Calculated properties

NdPt3Be2 (Pnma) | r2SCAN meta-GGA | formation energy from the elements -0.82 eV/atom
Na6Ta4O13 (P21) | HSE06 hybrid DFT | formation energy from the elements -2.54 eV/atom
PrRuGe2 (Cmcm, orthorhombic) | r2SCAN meta-GGA | formation energy from the elements -0.65 eV/atom
Sr5Ga6O14 (Cmc2_1, orthorhombic) | r2SCAN meta-GGA | formation energy from the elements -2.56 eV/atom
oldhamite (CaS) | r2SCAN meta-GGA | formation energy from the elements -2.46 eV/atom; vs measured: formation enthalpy = -482 kJ/mol (cubic)
BeZnAsI (Cc) | r²SCAN+rVV10 | formation energy from the elements -0.33 eV/atom
AlMo3Si2ON8H3 (Cm, monoclinic) | r²SCAN+rVV10 | formation energy from the elements -1.06 eV/atom
GdPaO4 (R-3m, rhombohedral) | r2SCAN meta-GGA | formation energy from the elements -3.97 eV/atom
Mg3In4 (Cmmm) | r²SCAN+rVV10 | formation energy from the elements -0.11 eV/atom
TaWCN (P-6) | r2SCAN meta-GGA | formation energy from the elements -0.57 eV/atom
Ca5Mn4FeO10 (C2/m) | r²SCAN+U | formation energy from the elements -2.55 eV/atom
YZr2 (P6/mmm, hexagonal) | r2SCAN meta-GGA | formation energy from the elements 0.09 eV/atom